Simulation summary

* szomolnokite (FeSO4·H2O) (space group C2/c, #15): HSE06 calculated electronic band gap 4.35 eV
* CaAl2Si2O7(OH)2·H2O (space group Cmcm): HSE06 calculated electronic band gap 7.19 eV